Computed values

## a-HfO₂ (6.7 OH/nm²), reaction O-H* + HfCl4 → O-HfCl3* + HCl at a full inhibitor layer of octylphosphonic acid (bound by OctPO3H2 + OH* → PC8H17O3* + H* + H2O; 5.0 per nm²), 1.19 nm² cell, gas at 10 Pa
transition-state theory on rev-vdW-DF2//r2SCAN+rVV10 results
remark: not checked against measurements; a surface atom is drawn up, over an unknown barrier; from a constrained structure, not a true saddle; one patch of a glass that a learned potential made; the final products' energy is unknown; the reference layer relaxed to a lower form; with estimated vibrations
common logarithm of the net per-site reaction rate in s⁻¹ at 150 °C, competition from other reactions ignored: -64.7
common logarithm of the net per-site reaction rate in s⁻¹ at 250 °C, competition from other reactions ignored: -52.5
common logarithm of the net per-site reaction rate in s⁻¹ at 350 °C, competition from other reactions ignored: -44.3

## clean (100)-oriented TiN surface, reaction [I]* + Ru(EtCp)2 → EtCp* + [I]Ru(EtCp) (Ru(EtCp)2 = bis(ethylcyclopentadienyl)ruthenium) at a full inhibitor layer of iodoethane (bound by EtI → C2H5* + I*; 1.7 per nm²), 1.78 nm² cell, gas at 10 Pa
transition-state theory on r2SCAN+rVV10 results
remark: not checked against measurements; no saddle was found; the products lie above the transition state; with estimated vibrations
common logarithm of the net per-site reaction rate in s⁻¹ at 150 °C, competition from other reactions ignored: -27.3
common logarithm of the net per-site reaction rate in s⁻¹ at 250 °C, competition from other reactions ignored: -18.9
common logarithm of the net per-site reaction rate in s⁻¹ at 350 °C, competition from other reactions ignored: -13.5

## Si-H-terminated α-cristobalite SiO₂(101) (4.9 groups/nm²), reaction Si-H* + Hf(MeCp)2Me(OMe) → Si-Hf(MeCp)2(OMe)* + CH4 (Hf(MeCp)2Me(OMe) = methoxo(methyl)bis(methylcyclopentadienyl)hafnium), 1.63 nm² cell, gas at 10 Pa
transition-state theory on optB88-vdW//r2SCAN+rVV10 results
remark: r2SCAN+rVV10 missed its lab check on sticking probabilities; with estimated vibrations
common logarithm of the net per-site reaction rate in s⁻¹ at 150 °C, competition from other reactions ignored: -16.5
common logarithm of the net per-site reaction rate in s⁻¹ at 250 °C, competition from other reactions ignored: -14.2
common logarithm of the net per-site reaction rate in s⁻¹ at 350 °C, competition from other reactions ignored: -12.6
common logarithm of the net per-site reaction rate in s⁻¹ at 450 °C, competition from other reactions ignored: -11.4